* ordered WS1.5Se0.5, nanosheet: GFN1-xTB (tight binding) theoretical band-gap energy 2.1 eV
* CNRuW (Pmm2, #25): PBE DOS near E_F (about ±0.2 eV) 0.688 states/eV per atom, Fermi velocity averaged over the Fermi surface 3.323 10⁵ m/s, electron spin polarization in an energy window around E_F -0.69 %, maximum local spin moment 0.327 μ_B
* Ca2GeN4Ti (I-4, #82), -3% (001) biaxial strain, out-of-plane dimension fixed: PBEsol (remark: doubtful) direction-averaged hole mass m_h (harmonic mean) 2.149 m_0, strain-induced change in total energy 28.62 meV/atom
* CoGePt3Si3 (Pm, #6), at a pressure of 8 GPa: PBE maximum distance from Pt to its first-shell neighbors 2.913 Å, relative change in volume ΔV/V_0 -4.028 %